DFT results

V6Mo5Fe [Immm] by r2SCAN, from the optical spectrum → ωp,intra 5.95 eV
ThTiO4 [I41/a], (001) surface by DFT-r2SCAN → surface energy σ 1.06 J/m2